| Crystal | Space group | System | Theory | Remark | Result |
|---|---|---|---|---|---|
| aluminum phosphide (AlP) | #216 | tensile loading in the [100] direction, uniaxial stress state | DFT-r2SCAN | - | transverse strain (perpendicular to the load and to [010], at 30% tensile strain) -5.0 % |
| yttrium oxide (Y2O3) | #206 | bixbyite-type, [100] tensile loading, all other stress components relaxed | DFT-r2SCAN | past the first instability in r2SCAN | transverse strain (along [010], at 20% tensile strain) -5.5 %; transverse strain (along [010], at 20.6% tensile strain) -6.8 %; transverse strain (along [010], at 21.2% tensile strain) -7.6 %; transverse strain (along [010], at 22.5% tensile strain) -10.5 %; transverse strain (along [010], at 23.1% tensile strain) -11.6 %; transverse strain (along [010], at 23.8% tensile strain) -12.7 % |
| copper (Cu) | #225 | ordered alloy with Rh on 1 of 16 Cu sites, Cu15Rh, no net charge, symmetry Im-3m, stretched along [110], other stresses zero | DFT-r2SCAN | - | transverse strain (along [001], at 1% tensile strain) -0.8 %; transverse strain (along [001], at 2.5% tensile strain) -2.1 %; transverse strain (along [001], at 5% tensile strain) -4.4 %; transverse strain (along [001], at 6.2% tensile strain) -5.7 %; transverse strain (along [001], at 7.5% tensile strain) -7.1 %; transverse strain (along [001], at 8.8% tensile strain) -8.6 % |
| titanium disilicide (TiSi2) | #180 | C40-type structure, tensile axis [10-10], uniaxial stress state | DFT-r2SCAN | - | transverse strain (perpendicular to the load and to [-12-10], at 1% tensile strain) -0.1 %; transverse strain (perpendicular to the load and to [-12-10], at 2.5% tensile strain) -0.2 %; transverse strain (perpendicular to the load and to [-12-10], at 5% tensile strain) -0.4 %; transverse strain (perpendicular to the load and to [-12-10], at 7.5% tensile strain) -0.7 %; transverse strain (perpendicular to the load and to [-12-10], at 10% tensile strain) -0.9 %; transverse strain (perpendicular to the load and to [-12-10], at 12.5% tensile strain) -1.3 % |
| palladium (Pd) | #225 | tensile loading in the [111] direction, uniaxial stress state | DFT-r2SCAN | a lower, probably false magnetic state was set aside; past the first instability in r2SCAN | transverse strain (perpendicular to the load and to [1-10], at 22.5% tensile strain) -3.8 %; transverse strain (perpendicular to the load and to [1-10], at 25% tensile strain) -4.0 %; transverse strain (perpendicular to the load and to [1-10], at 27.5% tensile strain) -4.1 %; transverse strain (perpendicular to the load and to [1-10], at 30% tensile strain) -4.2 %; transverse strain (perpendicular to the load and to [1-10], at 32.5% tensile strain) -4.3 %; transverse strain (perpendicular to the load and to [1-10], at 35% tensile strain) -4.4 % |
| zirconium diboride (ZrB2) | #191 | AlB2 structure, under uniaxial tensile stress along [2-1-10] | DFT-r2SCAN | - | transverse strain (along [0001], at 1% tensile strain) -0.3 %; transverse strain (along [0001], at 2.5% tensile strain) -0.6 %; transverse strain (along [0001], at 5% tensile strain) -1.2 %; transverse strain (along [0001], at 7.5% tensile strain) -1.8 %; transverse strain (along [0001], at 10% tensile strain) -2.3 % |
| cobalt monosilicide (CoSi) | #198 | B20 structure, tensile strain along [110] with all other stress components zero | DFT-r2SCAN | - | transverse strain (along [001], at 13.2% tensile strain) -3.1 %; transverse strain (along [001], at 15% tensile strain) -3.4 % |
| beryllium (Be) | #194 | tensile loading in the [0001] direction, uniaxial stress state | DFT-r2SCAN | - | transverse strain (along [2-1-10], at 1% tensile strain) 0.0 %; transverse strain (along [2-1-10], at 2.5% tensile strain) 0.0 %; transverse strain (along [2-1-10], at 5% tensile strain) 0.0 %; transverse strain (along [2-1-10], at 7.5% tensile strain) -0.3 %; transverse strain (along [2-1-10], at 10% tensile strain) -0.5 %; transverse strain (along [2-1-10], at 12.5% tensile strain) -0.9 % |
| indium arsenide (InAs) | #216 | constant hydrostatic P = −2 GPa, tension ∥ [111], other σij relaxed, σ and ε referenced to the state under P alone | DFT-r2SCAN | - | transverse strain (along [1-10], at 14.1% tensile strain) -1.4 %; transverse strain (along [1-10], at 15% tensile strain) -1.4 %; transverse strain (along [1-10], at 16.2% tensile strain) -1.3 %; transverse strain (along [1-10], at 17.5% tensile strain) -1.3 % |
| NiGe | Pnma | MnP-type structure, axes b < a < c, in tension along [010], other stresses relaxed | DFT-r2SCAN | - | transverse strain (along [100], at 1% tensile strain) -0.4 %; transverse strain (along [100], at 2.5% tensile strain) -1.1 %; transverse strain (along [100], at 5% tensile strain) -2.3 %; transverse strain (along [100], at 7.5% tensile strain) -3.3 %; transverse strain (along [100], at 8.8% tensile strain) -3.7 %; transverse strain (along [100], at 10% tensile strain) -4.1 % |
| palladium silicide (Pd2Si) | #189 | Fe2P structure, under uniaxial tensile stress along [2-1-10] | DFT-r2SCAN | - | transverse strain (along [0001], at 13.8% tensile strain) -6.2 %; transverse strain (along [0001], at 14.3% tensile strain) -6.6 %; transverse strain (along [0001], at 15% tensile strain) -7.3 %; transverse strain (along [0001], at 17.5% tensile strain) -9.7 % |
| niobium nitride (NbN) | #225 | pulled along [111] under a steady isostatic pressure of 8 GPa, otherwise free to deform, stress and strain zeroed after pressurization | DFT-r2SCAN | in r2SCAN the structure is unstable, or nearly so, even before it's strained | transverse strain (perpendicular to the load and to [1-10], at 11.2% tensile strain) -4.2 %; transverse strain (perpendicular to the load and to [1-10], at 12.5% tensile strain) -4.7 %; transverse strain (perpendicular to the load and to [1-10], at 15% tensile strain) -5.5 %; transverse strain (perpendicular to the load and to [1-10], at 17.5% tensile strain) -6.1 %; transverse strain (perpendicular to the load and to [1-10], at 20% tensile strain) -6.7 %; transverse strain (perpendicular to the load and to [1-10], at 22.5% tensile strain) -7.1 % |